Calculated properties

We ran r2SCAN molecular dynamics on the recoil ejection of H from the surface of Si0.5Ge0.5(100)-(2×1), with one H on each dimer atom, then modified (added O: 19.6 per nm²) (kick along the outward normal to the H atom, which has 1 H-O bond to the surface and lies 0.63 Å below the highest atom, 1.22 nm² cell at 0 K, one trajectory after a recoil of 5.672 eV) and found that its strongest attractive force pulling the hydrogen atom back towards the surface is 6.10 eV/Å, its upward displacement of the H atom at maximum force is 0.44 Å, its emission angle with respect to the normal at the moment the hydrogen escapes the surface is 42 degrees, its lateral kinetic energy of the H atom as it clears the surface is 0.17 eV, its slab kinetic energy as the H atom clears the surface is 0.26 eV and its maximum displacement magnitude among slab atoms when the H recoil has just cleared the surface is 0.17 Å.
When the recoil ejection of H from the surface of monolayer of MoS2, then modified (added H: 1.4 per nm²) (kick along the outward normal to the H atom, which has 1 H-S bond to the surface and is outermost, 1.40 nm² cell at 0 K, one trajectory after a recoil of 1.239 eV) is calculated with r2SCAN molecular dynamics, the strongest attractive force pulling the hydrogen atom back towards the surface is 1.82 eV/Å, the upward displacement of the H atom at maximum force is 0.44 Å, the emission angle with respect to the normal at the moment the hydrogen escapes the surface is 33 degrees, the lateral kinetic energy of the H atom as it clears the surface is 0.04 eV, the slab kinetic energy as the H atom clears the surface is 0.15 eV and the maximum displacement magnitude among slab atoms when the H recoil has just cleared the surface is 0.11 Å.
We ran r2SCAN molecular dynamics on the recoil ejection of H from the surface of initially bare Ge(100), with buckled dimers (p(2×2)), then modified (added HCl: 1.6 per nm²) (kick along the outward normal to the H atom, which has 1 H-Ge bond to the surface and lies 0.51 Å below the highest atom, 1.28 nm² cell at 0 K, one trajectory after a recoil of 3.286 eV) and found that its strongest attractive force pulling the hydrogen atom back towards the surface is 2.72 eV/Å, its upward displacement of the H atom at maximum force is 0.53 Å, its emission angle with respect to the normal at the moment the hydrogen escapes the surface is 25 degrees, its lateral kinetic energy of the H atom as it clears the surface is 0.04 eV, its slab kinetic energy as the H atom clears the surface is 0.02 eV and its maximum displacement magnitude among slab atoms when the H recoil has just cleared the surface is 0.03 Å.
When the recoil ejection of H from the surface of surface obtained by adding 6.8 HCl units per nm² to clean Si(100) with p(2×2) dimer buckling (one trajectory with 3.861 eV imparted along the outward normal to H lying 1.87 Å below the uppermost atom and held to the surface by 1 H-Si bond, 1.18 nm² surface cell at 0 K) is calculated with r2SCAN molecular dynamics, the strongest attractive force pulling the hydrogen atom back towards the surface is 3.27 eV/Å, the upward displacement of the H atom at maximum force is 0.62 Å, the emission angle with respect to the normal at the moment the hydrogen escapes the surface is 57 degrees, the lateral kinetic energy of the H atom as it clears the surface is 0.25 eV, the slab kinetic energy as the H atom clears the surface is 0.03 eV and the maximum displacement magnitude among slab atoms when the H recoil has just cleared the surface is 0.11 Å.